Computed values

compound; case; functional; remark; result
reaction Nb(N(CH3)2)5* → Nb(CH3NCH2)(N(CH3)2)4* + H* on Si-terminated NbSi2(10-12); -; optB88-vdW//rev-vdW-DF2; this method puts whole depositions too far uphill; ΔEr (each adsorbed species calculated separately) -0.70 eV
bare W(110); "reaction MoF6 → MoF5* + F* at a full inhibitor layer of trimethoxy(propyl)silane (bound by Si(nPr)(OMe)3 → SiC5H13O2* + CH2O* + ½ H2; 2.0 per nm²), 1.48 nm² cell"; optB88-vdW//r2SCAN+rVV10; "not checked against measurements; the inhibitors move aside, over an unknown barrier"; adsorbed-product state energy with respect to the isolated reactants -2.65 eV